Calculated properties

Pt1 Ti1 Zr2 in P4/mmm, No. 123
functional: r2SCAN
states at Fermi level with spin-orbit coupling: 0.75 per eV per atom
cohesive energy with spin-orbit coupling: 5.80 eV/atom

Co3 Dy1 P2 in Pmmn, No. 59
functional: r2SCAN
volume: 12.9 Å³/atom

Ca2 Mg3 Sr2 in Cmmm, No. 65
functional: r2SCAN
resistivity times mean free path along worst axis: 17.5 ×10⁻¹⁶ Ω m²

Ga11 La1 O20 Sr2 in Cm, No. 8
functional: r2SCAN
elastic constant (C44): 69.3 GPa
elastic constant (C55): 62.5 GPa
elastic constant (C66): 31.7 GPa
elastic constant (C15): 3.9 GPa
elastic constant (C25): 10.1 GPa
elastic constant (C35): -1.0 GPa

Sc2 Y3 Zn3 in Immm, No. 71
functional: r2SCAN
resistivity times mean free path along worst axis: 21.2 ×10⁻¹⁶ Ω m²

Ga2 Mn1 Ta6 in P-62m, No. 189
functional: r2SCAN
theoretical band gap with spin-orbit coupling: 0.00 eV

P2 Pt1 Sr2 in C2/m, No. 12
functional: r2SCAN
interband ε2 (0.5 eV): 3.7
interband ε2 (0.75 eV): 7.1
interband ε2 (1 eV): 10
interband ε2 (1.25 eV): 8.4
interband ε2 (1.5 eV): 12
interband ε2 (2 eV): 8.8

Gd2 O1 Se2 in Pnma, No. 62, 155Gd Mössbauer effect
functional: r2SCAN
mean isomer shift against a source in SmPd3: 0.53 mm/s

Co1 La2 P1 in Amm2, No. 38
functional: r2SCAN
shear modulus: 30.1 GPa
Young's modulus: 76.6 GPa
Poisson ratio: 0.27
density: 6.31 g/cm³
hydrostatic bulk modulus: 54.4 GPa
universal anisotropy index: 0.38

Al1 Cr2 K1 O8 in P-3m1, No. 164
functional: r2SCAN
energy above hull: 0.0 meV/atom
cohesive energy: 5.07 eV/atom
density: 2.84 g/cm³

F5 K4 Tl1 in I4/m, No. 87
functional: r2SCAN shifted to the HSE06 gap + spin-orbit coupling
onset of direct absorption at 1 per μm: 5.17 eV
theoretical onset above band gap: 0.00 eV
onset of direct absorption at 10 per μm: 5.17 eV
direct absorption at 589 nm: 0.00 per μm
efficiency of an ideal solar cell 0.5 μm thick by direct absorption: 0.0 %

Mg1 Sb2 Sc6 in P-62m, No. 189
functional: r2SCAN
quadrupole coupling size (Sb): 29.0 MHz
highest NQR line (Sb): 8.69 MHz

KUI2Br8 in P-1
functional: r2SCAN+rVV10
other spins edge below the valence band top: 0.01 eV
other spins edge above the conduction band bottom: 0.35 eV

Ce2HoYN4 in P2/m
functional: r2SCAN
volume: 15.4 Å³/atom

Cr1 Mn1 V2 in F-43m, No. 216
functional: r2SCAN
permittivity at 633 nm (ε1): 11
permittivity at 633 nm (ε2): 27

Ca2MgMoO6 in C2/m
functional: r2SCAN
electron mass (along b): 0.94 m_e
electron mass (at 4° from c): 1.5 m_e
electron mass (at 4° from the normal to the bc plane): 12 m_e

CrV2O4 in I41/a
functional: r2SCAN+U
electron mass (in the ab plane): 6.5 m_e
electron mass (along c): 2.8 m_e

P2 Sn1 Te3 Y6 in C2/m, No. 12
functional: r2SCAN+rVV10
interband ε2 (0.5 eV): 15
interband ε2 (0.75 eV): 7.0
interband ε2 (1 eV): 4.5
interband ε2 (1.25 eV): 6.3
interband ε2 (1.5 eV): 8.3
interband ε2 (2 eV): 8.0

Cs2 Hg2 S5 Th1 in P2/c, No. 13
functional: r2SCAN+rVV10
electrons per atom (filled shells, Cs 5p): 6.0
band centre from the valence band top (filled shells, Cs 5p): -7.50 eV
electrons per atom (filled shells, Hg 5d): 9.9
band centre from the valence band top (filled shells, Hg 5d): -6.04 eV
electrons per atom (filled shells, Th 6d): 2.3
electrons per atom (filled shells, Th 5f): 0.7

In1 Ni2 Sb1 Zr2 in Pm, No. 6
functional: r2SCAN + spin-orbit coupling
valence spin splitting: 0.00 meV
valence spin splitting coefficient α: 0.11 eV Å
conduction spin splitting: 6 meV
conduction spin splitting coefficient α: 0.19 eV Å

Na5 Nb1 P4 Sr1 in Cc, No. 9
functional: r2SCAN shifted to the HSE06 gap
refractive index at 589 nm (along b): 3.21
refractive index at 589 nm (at 29° from a): 3.22
refractive index at 589 nm (at 29° from c): 3.42

Ba2 F11 Rb1 V2 in I4/mmm, No. 139
functional: r2SCAN+U
net moment: 0.00 μB/atom

BaSrZrNbO6 in F-43m
functional: r2SCAN
states at the Fermi level: 0.22 per eV per atom

O4 Os1 Sr1 in Pbcm, No. 57, 189Os Mössbauer effect
functional: r2SCAN
isomer shift against a source of ¹⁸⁹Ir (Os): -0.64 mm/s

As1 Ba1 Ca1 Mg1 P1 in Cmc21, No. 36
functional: GW (G₀W₀@r2SCAN)
theoretical band gap: 1.71 eV

As1 H1 O4 Tl2 in P1, No. 1
functional: r2SCAN shifted to the HSE06 gap
refractive index at 589 nm (at 33° from a): 1.96
refractive index at 589 nm (at 45° from b): 2.04
refractive index at 589 nm (at 35° from c): 2.10

Ag2 Ba1 In4 Pt1 in R-3m, No. 166
functional: r2SCAN
energy of formation: -0.37 eV/atom

O6 Os1 Ra2 in Fm-3m, No. 225
functional: r2SCAN shifted to the HSE06 gap
refractive index at long wavelengths: 2.36
electronic permittivity: 5.59
refractive index at 589 nm: 2.63
onset of direct absorption at 1 per μm: 2.61 eV
theoretical onset above band gap: 0.29 eV
onset of direct absorption at 10 per μm: 2.80 eV

Ba3 Ge4 Pd2 in C2/m, No. 12
functional: r2SCAN
colour CIELAB (L*): 71
colour CIELAB (a*): 1
colour CIELAB (b*): 4
colour CIELAB (C*): 5

Ag5 Y1 Zn2 in Immm, No. 71
functional: r2SCAN
nearest neighbours (Ag–Zn): 2.56 Å
nearest neighbours (Y–Zn): 3.05 Å

In2 S3 Si1 in P-1, No. 2
functional: r2SCAN+rVV10
mean Bader charge (In): 0.67 e
mean Bader charge (Si): 2.67 e
mean Bader charge (S): -1.34 e

ordered Hf0.2Ti0.8Rh in P4/mmm, No. 123
functional: r2SCAN
electrons per atom (filled shells, Hf 5d): 2.9
band centre from the Fermi level (filled shells, Hf 5d): -2.69 eV
electrons per atom (filled shells, Ti 3d): 2.7
band centre from the Fermi level (filled shells, Ti 3d): -2.95 eV
electrons per atom (filled shells, Rh 4d): 8.3
band centre from the Fermi level (filled shells, Rh 4d): -3.61 eV